Calculated properties

Task: estimate the SCAN result for IrSe2 (P-3m1) (+2.4% biaxial strain in the (0001) plane, other dimensions held) (remark: doubtful: it includes the strain energy of another functional's geometry).
Answer: energy relative to the unstrained structure 12.67 meV atom⁻¹